Q: What does r2SCAN on HSE06 geometries give for an O–O defect pair (O_C–O_C) in cubic diamond (carbon) (charge +1, spin 1/2, about Cs symmetry, nucleus: C with 4 C at 1.53 to 1.55 Å, 2.34 Å from the atom with the most spin)?
A: The net spin on the atom (in its Voronoi cell) is 0.029 electrons.